Simulation summary

| Crystal | Space group | System | experiment | Method | Remark | Result |
|---|---|---|---|---|---|---|
| chromium platinum phosphide (CrPt$_5$P) | #123 | Cr$_{\mathrm{Pt}}^{0}$ center (12-fold site), relative to the pure elements, supercell of 28 atoms | - | GGA-PBEsol | doubtful | defect formation enthalpy ΔH$_f$ 0.29 eV |
| zirconium disilicide (ZrSi$_2$) | #63 | (100) surface, 7.3 Å thick film | bulk ZrSi2 (Cmcm): band gap 0 eV (metallic, no gap) | HSE | - | calculated band gap 0.00 eV |
| Mn-Pd compound MnPd$_4$ | #87 | - | - | GGA-PBEsol | not the ground state | net magnetic moment μ 0.96 μB per atom |
| magnesium lutetium titanium oxide (MgLu$_2$TiO$_6$) | #148 | - | - | GGA-PBEsol | - | elastic constant C$_{13}$ 47.26 GPa; elastic constant C$_{33}$ 175.7 GPa; elastic constant C$_{44}$ 66.84 GPa; Poisson's ratio from the Hill-averaged bulk and shear moduli 0.244; polycrystalline longitudinal sound velocity 5.456 km s⁻¹; transverse wave speed c$_T$ in a polycrystalline solid 3.175 km s⁻¹ |
| β-trigermanium tetranitride | #176 | Ta$_{\mathrm{Ge}}$ center, 1 out of 12 | - | vdW-DF2 | doubtful: the moment doesn't fit the electron count, so bands are partly filled on this k-mesh | net μ$_{spin}$ per cell 0.652 μB; largest on-site spin moment 0.325 μB |
| Ba-Ir-In compound Ba$_3$Ir$_4$In$_4$ | #121 | - | - | GGA-PBEsol | - | DOS near E$_F$ (about ±0.4 eV) 0.701 states/eV per atom |
| calcium cobalt silicide (CaCoSi) | #129 | (100) surface, 5.8 Å thick film | - | DFT-LDA | doubtful: it includes the strain energy of another functional's geometry | γ$_{surf}$ 1.42 J/m^2 |
| La$_6$Ga$_2$NO | #225 | - | - | MS1 | - | DOS near E$_F$ (about ±0.4 eV) 0.543 states/eV per atom |
| magnesium zirconium niobium oxide (MgZrNb$_2$O$_8$) | #3 | Lu$_{\mathrm{Zr}}$ center, 1 out of 4 | - | WC | - | net μ$_{spin}$ per cell 0.994 μB; largest on-site spin moment 0.081 μB |
| silver manganese titanium sulfide (AgMnTiS$_4$) | #74 | In$_{\mathrm{Ti}}$ center, 1 out of 4 | - | AM05 | - | DOS near E$_F$ (about ±0.4 eV) 0.492 states/eV per atom; net μ$_{spin}$ per cell 0.051 μB; largest on-site spin moment 2.867 μB |
| potassium bromide (KBr$_2$) | #12 | (010) surface, 4.9 Å thick film | - | vdW-DF-cx | doubtful: it includes the strain energy of another functional's geometry | γ$_{surf}$ 0.18 J/m^2 |
| Fe3Si | P63/mmc | In substituting for Si, 16.7% In | - | HISS | - | DOS near E$_F$ (about ±0.4 eV) 0.256 states/eV per atom; spin polarization around the Fermi energy -8.87 %; net μ$_{spin}$ per cell 51.86 μB; largest on-site spin moment 3.076 μB |
| La2NiAl4Ge2 | I4/mmm | - | - | WC | - | DOS near E$_F$ (about ±0.4 eV) 0.456 states/eV per atom |
| monazite-type strontium selenate | - | - | formation enthalpy -1143 kJ/mol (298 K) | LAK | doubtful: it includes the strain energy of another functional's geometry | E$_f$ -1.93 eV/atom |
| silver copper sulfide (Ag$_4$CuS$_2$) | #166 | (0001) surface, 7.1 Å thick film | - | r²SCAN | - | γ$_{surf}$ 0.18 J/m^2 |
| K2NaZnF6 | I4/m | - | - | GGA-PBEsol | - | length of lattice vector a 5.848 Å; length of lattice vector c 8.332 Å |